{"compound": "bismuth oxyselenide", "space_group": "I4/mmm", "system": "(001) surface plane", "method": "r²SCAN", "surface energy [J/m²]": 0.43}
{"compound": "barium tetratitanate", "space_group": "Pmmn", "method": "r²SCAN", "depth of the self-trapped electron's level [eV]": 0.96, "electron self-trapping energy [eV]": 0.24, "depth of the level of an electron self-trapped on Ti [eV]": 0.96}
{"compound": "Ca2Pb2Te5Tl", "space_group": "I4/mmm", "method": "r²SCAN", "density [g/cm³]": 6.57, "energy above competing phases [meV/atom]": 30, "cohesive energy [eV/atom]": 3.32, "states at Fermi level [per eV per atom]": 0.28}
{"compound": "Fe2Ge3Mn3", "space_group": "P63/mcm", "method": "r²SCAN", "shear modulus [GPa]": 49, "Young's modulus [GPa]": 127}